First-principles data

Hg3Se2Br2 (space group No. 199) was studied in HSE06 hybrid DFT, where its theoretical min. direct gap equals 2.63 eV. When Hg3Se2Br2 (C2/m) is measured, the band gap is 2.22 eV (direct).
Within HSEsol, Sr3SbBr3 (space group Pm-3m) is found to have a formation enthalpy of -1.96 eV/atom.
CsTaS3 (space group Pnma) was studied in r²SCAN+rVV10, where its magnetization M equals 0.00 Bohr magnetons per atom.
Ti2Te3 (space group No. 164) was studied in r²SCAN+rVV10 (remark: the magnetic order is undecided), where its maximum local moment m_max equals 0.91 Bohr magnetons, its μ0M equals 0.00 T, its magnitude of the spin polarisation of the Fermi-level density of states equals 0.0 % and its energetic preference for ferromagnetism over the lowest-lying alternative ordering equals -1 meV per magnetic atom.
CuNbN2 (space group No. 166) was studied in r2SCAN meta-GGA, where its electronic contribution to the dielectric constant from r2SCAN equals 16.53.
Within HSE06 hybrid DFT, BaTlGeH (space group No. 156) is found to have a theoretical min. direct gap of 0.24 eV, a density of 7.02 g/cc and an energy above the lowest-energy combination of other phases of 76 meV/atom.
Within r2SCAN meta-GGA, Co3Se4O10Cl2 (space group No. 12) is found to have a theoretical min. direct gap of 1.60 eV.
Li3Cr2O5 (space group No. 2) was studied in r²SCAN+U, where its maximum local moment m_max equals 2.33 Bohr magnetons, its μ0M equals 0.00 T and its energetic preference for ferromagnetism over the lowest-lying alternative ordering equals -11 meV per magnetic atom.